First-principles data

With DFT-r2SCAN, we obtain for tetragonal Nb6Ga2C in P4/mmm (remark: without LO-TO splitting) an ω_max(Γ) of 693 1/cm.

With DFT-r2SCAN, we obtain for LiAl3As2Se2 in P-4m2 an ε_s of 8.4.

With MACE-MPA-0 (machine-learned potential), we obtain for Hg2GeSiSb4 in I-4 a modulus of rigidity (Hill average) of 11.94 GPa, an isotropic Young's modulus in the Voigt–Reuss–Hill (VRH) scheme of 32.46 GPa, a C11 of 55.27 GPa, a C12 of 37.05 GPa, a C13 of 32.75 GPa and a C33 of 39.61 GPa.

With PET-MAD-S 1.6 (machine-learned potential), we obtain for rhombohedral Al4BAs5 in R3m an atomic volume of 21.1 Å3/atom.

With DFT-HSE06, we obtain for rhombohedral In5Ga3Sb8 in R3m an atomic volume of 32.8 Å3/atom.

With DFT-r2SCAN, we obtain for tetragonal Ag2AuIn in P4/mmm a N(E) within ~0.2 eV of E_F of 0.276 states/eV per atom, a Fermi-surface average of v_F of 12.58 10⁵ m/s, a modulus of rigidity (Hill average) of 21.38 GPa, an isotropic Young's modulus in the Voigt–Reuss–Hill (VRH) scheme of 59.93 GPa, a C11 of 122.7 GPa and a C12 of 110.8 GPa.

Calculations on rhombohedral RaBaSe2 in R-3m with DFT-PBEsol yield an ε_s of 13.8.

With PBEsol on HSE06 bands + spin-orbit coupling, we obtain for TeO3 in P6322 a directionally averaged electron mobility at 300 K of 345.9 cm² V⁻¹ s⁻¹, an electron mobility in the ab plane at 300 K of 355.1 cm² V⁻¹ s⁻¹ and an electron mobility μ_e in the c direction at 300 K of 327.3 cm² V⁻¹ s⁻¹.

Calculations on Ta2NbWC2 in P3m1 with DFT-r2SCAN yield an atomic volume of 13.5 Å3/atom.

With DFT-r2SCAN, we obtain for YAlSi in P-6m2 (remark: doubtful) a phonon-limited basal-plane resistivity at 300 K of 27.34 uOhm cm, a c-axis resistivity due to electron-phonon scattering at 300 K of 31.40 uOhm cm, an electron-phonon coupling constant λ of 0.122 and a mean free path of electrons at 300 K of 24.21 nm.

Calculations on rhombohedral K2BaSnI6 in R3 (under uniaxial strain of +1.6% in the [11-20] direction) with MACE-MPA-0 (machine-learned potential) yield an atomic volume of 50.7 Å3/atom.

Calculations on tetragonal SrPd2SiAs in I4mm with PBEsol+DMFT yield a max. long-lived d moment (PM state) of 0.011 μ_B, a max. d-shell μ_inst of 0.696 μ_B and a quasiparticle mass renormalisation of 1.015.

Calculations on tetragonal Mg5S4Te in I-4m2 (+1% biaxial strain parallel to (001)) with DFT-r2SCAN (remark: without LO-TO splitting) yield an ω_max(Γ) of 382 1/cm.

Calculations on orthorhombic AlB4N5 in Imm2 with PET-OMat-S+D3(BJ) (machine-learned potential) yield a heat of formation of -1.21 eV per atom.

With r2SCAN0+SOC, we obtain for Ba4As2BrI in R-3m a theoretical electronic band gap of 2.64 eV.

Calculations on monoclinic Rb2SrCd2S4 in C2/m (-1% biaxial strain parallel to (001)) with DD-RSH-CAM yield a theoretical smallest direct gap of 3.676 eV.